First-principles data

Crystal & Space group & Case & Theory & Remark & Highest zone-center phonon [cm⁻¹] \\
\hline
RhNaRbF$_{6}$ & P312, No. 149 & - & HSE06 hybrid DFT & without LO-TO splitting & 596 \\
V2CoMg & F-43m & - & PET-OMat-S (machine-learned potential) & without LO-TO splitting & 350 \\
Zr$_{7}$HfC$_{4}$O & R3m, No. 160 & - & DFT (PBEsol) & without LO-TO splitting & 610 \\
Pb$_{3}$Mg$_{3}$Se$_{5}$Te & P3m1, No. 156 & - & PET-OMat-S (machine-learned potential) & without LO-TO splitting & 271 \\
CGa$_{4}$Cl$_{6}$O & R3m, No. 160 & - & rVV10 & without LO-TO splitting & 2115 \\
Sn$_{2}$AgAuCu & P3m1, No. 156 & - & HSE06 hybrid DFT & without LO-TO splitting & 180 \\
Ta$_{5}$PbGe$_{6}$ & Cmmm, No. 65 & - & PET-OMat-S (machine-learned potential) & without LO-TO splitting & 271 \\
SnInCu$_{6}$ & P$\bar{6}$m2, No. 187 & - & HSE06 hybrid DFT & without LO-TO splitting & 205 \\
InNi$_{2}$ & Cmcm, No. 63 & - & PET-OMat-S (machine-learned potential) & without LO-TO splitting & 227 \\
Al$_{2}$Ga$_{2}$InP$_{5}$ & I$\bar{4}$m2, No. 119 & under biaxial strain of -4.5% in the (001) plane, other dimensions fixed & DFT (PBEsol) & without LO-TO splitting & 501 \\
C$_{15}$Bi$_{2}$O$_{15}$W$_{3}$ & P$\bar{1}$, No. 2 & pressure: 0.5 GPa & r2SCAN+rVV10 & without LO-TO splitting & 2131 \\
SnAl$_{5}$Ni$_{6}$ & Cmmm, No. 65 & - & MACE-MPA-0 (machine-learned potential) & without LO-TO splitting & 330 \\
IrNaRbF$_{6}$ & P312, No. 149 & - & HSE06 hybrid DFT & without LO-TO splitting & 616 \\
Y4SeTe5 & C2/m & - & r2SCAN meta-GGA & without LO-TO splitting & 206 \\
Co$_{4}$FeTi & F$\bar{4}$3m, No. 216 & - & PET-OMat-S (machine-learned potential) & without LO-TO splitting & 385 \\
Sc$_{4}$SeS$_{2}$ & R$\bar{3}$m, No. 166 & - & SevenNet-0 (machine-learned potential) & without LO-TO splitting & 249 \\